formula	space group	case	theory	remark	result
the aqueous cleavage of the Si-Si bond of Si(SiH3)(OH)F-SiH3 (a cluster model of silicon) by HF	-	3 further explicit waters, etchant at 1 mol/L, associative path	ωB97M-V/C-PCM//B3LYP-D4	this method missed its lab check	ΔG‡ at 25 °C (maximum rise in G from the reactants or any prior minimum) 88.5 kJ mol⁻¹; log₁₀(k_TST/s⁻¹) per bond (25 °C, [etchant] = 1 M) -2.7
HfO2 (polar orthorhombic Pca2₁) doped with Sm on 6.25% of the cation sublattice and charge-balanced by vacancies on 1.56% of O sites	-	fully relaxed, one Hf30Sm2O63 special quasirandom structure (SQS), single-domain, x_1 along the long axis and x_3 along P, with P referenced to fluorite	r²SCAN	not checked against measurements	C44 90 GPa; C55 79 GPa; C66 118 GPa
Ru(0001), with a quarter layer of O in hcp hollows (2×2)	-	O atom (bonded to Mo, and to Ru of the surface) of intact adsorbed MoOCl4, coverage 0.99 per nm²	PBEsol ΔSCF on r2SCAN+rVV10 geometries	not checked against measurements; at best metastable, as a reacted form is lower	O 1s core-electron binding energy shift (ΔCEBE) relative to O bound to Mo in an isolated MoOCl4 molecule once the adsorbate-free substrate's work function is added -3.27 eV
CNH* → NH* + C* on the Si-terminated (011) surface of MnP-type RhSi (b < a < c)	-	-	harmonic transition-state theory on optB88-vdW//rev-vdW-DF2	the same calculation in rev-vdW-DF2 missed its lab check on barriers; the barrier may be too low, as DFT didn't follow the whole path	log10(k_1/s⁻¹), forward step, T = 200 °C -10.9; log10(k_1/s⁻¹), forward step, T = 300 °C -6.7; log10(k_1/s⁻¹), forward step, T = 400 °C -3.7; base-10 logarithm of the per-site reverse rate constant in s⁻¹ at 300 °C and unit coverages 4.3
gaseous GeCl2(NEt2)	-	name: dichloro(diethylamido)germanium	ωB97M-V//ωB97X-D3(BJ)	-	E(anion, optimized) − E(anion, neutral geometry) -0.90 eV
ZnEt2 adsorbed on 4H-SiC(0001), with one OH on each top Si atom	-	adsorbed as the whole molecule, 0.56 per square nanometre	r2SCAN+rVV10	not checked against measurements; an idealized termination	adsorbate binding energy E_b (more negative = stronger binding) -0.51 eV
GaMe3 adsorbed on fluorinated rutile TiO2(110), with 5.2 terminal F and 5.2 bridging F per nm²	-	adsorbed as the whole molecule, 0.87 per square nanometre	HSE06-D3//r2SCAN+rVV10	not checked against measurements; the program warned about an electronic state; the gap nearly closes, so it's sensitive to the cell and method; depends on the slab's thickness; the surface is metastable, as it has a lower form; at best metastable, as a reacted form is lower in r2SCAN+rVV10	adsorbate binding energy E_b (more negative = stronger binding) -0.45 eV
indium gallium zinc oxide (InGaZnO4)	P2/m	substitutional manganese impurity at the gallium site (Mn_Ga), Ga and Zn ordered in rows, charge +1, spin 3/2, about Cs symmetry, nucleus: In with 6 O at 2.13 to 2.26 Å, 3.62 Å from the atom with the most spin, mean of 2 alike	r2SCAN on HSE06 geometries	the isotropic part lacks core polarization	isotropic hyperfine coupling constant a_iso for ¹¹⁵In 11.4 MHz; anisotropic ¹¹⁵In hyperfine interaction constant b (A∥ = a + 2b) 1.02 MHz
gaseous GaCl2(StBu)	-	name: (tert-butanethiolato)dichlorogallium	ωB97M-V//ωB97X-D3(BJ)	-	positive-ion energy change on relaxing from the neutral's geometry -0.43 eV
periodic (110) heterostructure of alternating B1-phase MgO and BeO layers	-	4 and 2 cation planes in turn, stress-free, space group P21, pseudocubic axes a ≤ b, single domain at 0 K and fixed strain	PBEsol	not checked against measurements; r2SCAN+rVV10 misses the rise in permittivity seen in real (Be,Mg)O films	minimum principal static relative permittivity 7.46; middle principal value of the diagonalised static permittivity tensor 12.2; largest eigenvalue of the static dielectric tensor 12.4
pair of neutral I and Au atoms in vacuum	-	lowest electronic state found, relative to the separated-atom limit	scalar-relativistic MP2	not checked against measurements	interaction energy at a separation of 1.6 Å 21.93 eV; interaction energy at a separation of 1.8 Å 6.891 eV; interaction energy at a separation of 2 Å 0.546 eV; interaction energy at a separation of 2.2 Å -1.889 eV; interaction energy at a separation of 2.4 Å -2.558 eV
fluorinated rutile SnO2(110) surface with F coverage of 9.3 nm⁻²	-	reaction Sn(acac)* + 3 F* → Sn vacancy + SnF3(acac)(g) at a top Sn atom (originally bonded to 5 O and 1 F), A = 1.29 nm² per surface cell	RPBE//r2SCAN+rVV10	not checked against measurements; sensitive to the slab's thickness	ΔE_des of the etch product 1.35 eV
amorphous In-Zn mixed oxide with a molar In-to-Zn ratio of 1:3	-	Zn atom (bonded to 4 O; 3.84 Å from the defect) at an O vacancy holding one H (charge -1; as H on metal; the missing O was bonded to 4 Zn; nearest metals Zn at 1.3 Å, Zn at 1.7 Å, Zn at 1.7 Å, Zn at 2.8 Å and In at 3.3 Å)	r²SCAN	such values missed their lab check; a learned potential made the glass; it may ionize in a larger cell; metals trap two of the electrons, and in HSE06 such forms are almost never as stable as charge +1; includes a lasting rearrangement of the glass	zinc-67 quadrupolar coupling C_Q -23.7 MHz; EFG asymmetry parameter η 0.28
freestanding (111)-oriented HfO2 thin film 5 cation layers thick, cut from the ferroelectric orthorhombic Pca2_1 phase	-	polar axis along c, 1×2 supercell, 1 O²⁻ transferred from the negative to the positive surface per 90 Å²	r2SCAN+rVV10	not checked against measurements	avg. O bond length (O CN = 2, negative polar face) 2.00 angstrom; Bader charge averaged over O atoms bound to 2 cations on the face with negative polarization charge -1.28 e; avg. O bond length (O CN = 3, negative polar face) 2.15 angstrom; Bader charge averaged over O atoms bound to 3 cations on the face with negative polarization charge -1.33 e; avg. O bond length (O CN = 4, negative polar face) 2.17 angstrom; Bader charge averaged over O atoms bound to 4 cations on the face with negative polarization charge -1.34 e
bare C54-TiSi2(001)	-	reaction BuSH → SBu* + H* (by S-H scission; BuSH = butanethiol), 1.57 nm² cell	r2SCAN+rVV10	the slab has a lower form	Bader atomic charge of the Ti atom taking part in the reaction, at the transition state 1.33 e; Bader atomic charge of the S atom taking part in the reaction, at the transition state -0.35 e; Bader atomic charge of the H atom taking part in the reaction, at the transition state -0.05 e
reaction [Mn(OH)(H2O)5]⁺ ⇌ [Mn(OH)2(H2O)3] + H2O + H⁺ in aqueous solution	-	-	r2SCAN-D4/SMD//B3LYP-D4 with no outer waters and a literature proton hydration energy	the same calculation in ωB97M-V/SMD missed its lab check; the method's mean absolute error on like measurements is 4.0 log units	dissociation constant (pKa, 25 °C) 11.7
bare Ru(0001) vs. methylated a-SiO2 as a SiOCH model (2.8 nm⁻² Si-CH3, 1.4 nm⁻² OH)	-	initial uptake of RuO4 after the inhibitor C6H6 (100 Pa; a layer with a one-molecule gap in each cell wherever it stays), precursor supplied at 10 Pa	transition-state theory on r2SCAN+rVV10 (no better than guessing on published processes)	this method missed its lab check on sticking probabilities; first steps on ideal surfaces, not a film's selectivity; one patch of a glass that a learned potential made; the slab may have a lower form; this approach missed its lab check on selectivity; uptake on Ru(0001) may be too high; uptake on SiOCH may be too low	log10 of the ratio of the uptake rate on Ru(0001) to that on SiOCH at 150 °C 13.2; log10 of the ratio of the uptake rate on Ru(0001) to that on SiOCH at 250 °C 11.5
amorphous In-Zn mixed oxide with a molar In-to-Zn ratio of 2:1	-	O atom (bonded to 3 In and 1 Zn at 2.01 to 2.50 Å), sample 1, generated by quenching, no defect introduced	r2SCAN with semicore states	such values missed their lab check; a learned potential made the glass	C_Q (e²qQ/h) of ¹⁷O 2.70 MHz
SiBrCl(ads) → SiCl(ads) + Br(ads) on HfSi(210) (Si termination, b < c < a setting)	-	-	RPBE//rev-vdW-DF2	not checked against measurements	Δ_rE for separately adsorbed species -0.35 eV
gas-phase reaction As(iPr)Cl2 → AsCl2 + iPr	-	-	r2SCAN-D4//PBE0-D3(BJ)	-	bond dissociation energy at 298 K (as an enthalpy) 219.8 kJ mol⁻¹
iridium (Ir)	Fm-3m	free-standing [100] nanowire (d = 0.84 nm), 15 atoms per unit cell	r²SCAN	-	bond deficit of the ideal cut normalised to the bulk bond count (r_cut = 3.27 Å) 32 %; proportion of under-coordinated atoms in the unrelaxed, as-cut geometry 80 %
pair of neutral Tc and W atoms in vacuum	-	lowest-lying state found, rV(r)/(Z_1Z_2) in atomic units	scalar-relativistic r2SCAN	not checked against measurements	V(r)/[Z₁Z₂e²/(4πε₀r)] at a separation of 0.35 Å 0.0810; V(r)/[Z₁Z₂e²/(4πε₀r)] at a separation of 0.4 Å 0.0634; V(r)/[Z₁Z₂e²/(4πε₀r)] at a separation of 0.45 Å 0.0497; V(r)/[Z₁Z₂e²/(4πε₀r)] at a separation of 0.5 Å 0.0388; V(r)/[Z₁Z₂e²/(4πε₀r)] at a separation of 0.6 Å 0.0247; V(r)/[Z₁Z₂e²/(4πε₀r)] at a separation of 0.7 Å 0.0164
m-zirconium oxide	-	germanium–vacancy defect pair (Ge_Zr–Vac_O), charge-state-specific ground-state geometry	HSE06	its two charges lie on unlike sites or axes; not checked against measurements	CTL (+2/0) referenced to the valence band edge, cell volume changed hydrostatically by -1.5% 3.186 eV; CTL (+2/0) referenced to the valence band edge, cell volume changed hydrostatically by +1.5% 3.094 eV; Fermi level above E_V at which the stable charge state changes between +2 and 0, with -2% biaxial strain in the (001) plane 3.379 eV; Fermi level above E_V at which the stable charge state changes between +2 and 0, at -1% strain under uniaxial stress along [100] 3.165 eV; Fermi level above E_V at which the stable charge state changes between +2 and 0, at +1% strain under uniaxial stress along [100] 3.101 eV
wurtzite GaN with Lu on 33.3% of the cation sites	-	(0001) film at -3% biaxial strain, one quasi-random Ga32Lu16N48 cell, single domain	LDA	not checked against measurements	C11 281 GPa; C12 155 GPa; C13 135 GPa; C33 288 GPa; C44 50 GPa